ReNa₃O₄ [#44] | DFT-PBEsol | lowest optical phonon at the zone centre (negative if imaginary): -90.33 cm⁻¹ | mean electronic relative permittivity: 3.314 | long-wavelength refractive index (mean over directions): 1.821
SrPbMo2O8 [I-4], on the lattice of CaPbMo2O8 | hybrid DFT (HSE06) | mean electron effective mass: 1.52 m_e
CuRu₂Hf [#123], P = 8 GPa | DFT (r2SCAN) | density of states within about 0.2 eV of the Fermi level: 1.015 states/eV per atom | mean Fermi velocity: 3.679 10⁵ m/s
SiCl₂F₃I [#64], P = 0.5 GPa | vdW-DF2 | hole mass (harmonic mean over directions): 1.310 m_e
CuCo₃NbTa [#160] | DFT (LDA) | density of states within about 0.2 eV of the Fermi level: 1.151 states/eV per atom
Al₂PdFe [#123] | r2SCAN-L | formation energy: -0.61 eV/atom
ZrV2N [Cmmm], at 5 GPa | SevenNet-l3i5 (machine-learned potential) | volume: 13.4 Å³/atom
PdNiCo₆ [#6], Pm ordering, 56% unlike pairs | hybrid DFT (HSE06) (remark: doubtful: it includes the strain energy of another functional's geometry) | formation energy: -0.08 eV/atom
Co₂Ag₃Ru [#156], same cell size and shape as RuNi₃Co₂ | DFT (r2SCAN) | mean distance to the nearest neighbour: 2.410 Å | mean distance from the Ag site to its 12 nearest neighbours: 2.578 Å
Ge2SSe, sheet | WC (remark: doubtful: it includes the strain energy of another functional's geometry) | formation energy: -0.20 eV/atom
VRbN₂ [#227] | hybrid DFT (HSE06) (remark: without LO-TO splitting) | highest zone-center phonon frequency: 1114 cm-1
K₂Sb₂TeSe₃ [#1] | hybrid DFT (HSE06) | formation energy: -0.72 eV/atom
TiCo2PdSi4 [Pm] | SevenNet-0 (machine-learned potential) | volume: 13.4 Å³/atom
pyrite-type GeN₂, uniaxially strained by -1% along [111] | DFT-PBEsol | computed smallest direct gap: 2.969 eV
NbAl8 [I4/mmm] | HISS+SOC | density of states within about 0.2 eV of the Fermi level: 0.419 states/eV per atom
Ni₃Pd₇ [#12] | MACE-MPA-0 (machine-learned potential) | formation energy: 0.03 eV/atom
Bi₂SnHg [#131] | HISS | computed band gap: 0.00 eV
ordered ScSi₁.₅Ge₀.₅ [#6] | rev-vdW-DF2 | density of states within about 0.2 eV of the Fermi level: 0.385 states/eV per atom
Zn₃Hg₃Se₄Te₂ [#156] | DFT (r2SCAN) | formation energy: -0.45 eV/atom
Tl₂CaPo₄ [#139] | DFT (r2SCAN) | formation energy: -0.45 eV/atom
AlCo₃Ti₂ [#166] | RPA@r2SCAN (remark: doubtful: it includes the strain energy of another functional's geometry) | formation energy: -0.33 eV/atom
Ti₃Al₄O₁₂ [#148] | TM | hole mass (harmonic mean over directions): 1.034 m_e
RbBrCl₂ [#166], +1% biaxial strain parallel to (0001) | G0W0+BSE | binding energy of the lowest direct exciton: 2.723 eV | energy of the lowest bright exciton: 4.384 eV
GaSc₃Se₃S₃ [#146] | MS0 (remark: doubtful: it includes the strain energy of another functional's geometry) | formation energy: -1.53 eV/atom
LaYGeN2O2 [P3m1] | hybrid DFT (HSE06) | volume: 16.9 Å³/atom
C₄H₅N₃O₅ [#2], -0.75% biaxial strain parallel to (001) | HSE06+D3 | computed band gap: 3.74 eV
C2H6Cl5SeTa [Cmc21], at 2 GPa | r2SCAN+D3(BJ) | hole mass (harmonic mean over directions): 3.155 m_e
MoSe2 [P21/m] | rev-vdW-DF2 (remark: doubtful) | density of states within about 0.2 eV of the Fermi level: 0.228 states/eV per atom
Zn₃Mg₃Se₅Te [#156] | SCAN (remark: doubtful: it includes the strain energy of another functional's geometry) | formation energy: -1.03 eV/atom
HgCd₄SeTe₄ [#107] | hybrid DFT (HSE06) | formation energy: -0.35 eV/atom
CsSbN2 [Fd-3m], at 2 GPa | hybrid DFT (HSE06) | computed band gap: 1.67 eV
SbI₃Cl₈ [#2] | r2SCAN+D3(BJ) | computed band gap: 1.41 eV